compound, symmetry, theory, remark, theoretical band gap E_g [eV]
MgV2O6, P21, HSE06, -, 2.77
double perovskite Cs2CuSbBr6, -, HSE06, -, 1.14
Sc2NiCu, Fm-3m, r2SCAN, -, 0.00
TlGeVCl6, P312, HSE06, -, 1.87
Pr2Ti2O5S2, I4/mmm, HSE06, 4f levels left out, 2.05
Rb10Se4S, I4/m, r²SCAN+rVV10, -, 2.15
V3Rh2Pt3, Immm, r2SCAN, -, 0.00
SrMnSn2Br8, P2/m, HSE06, -, 3.21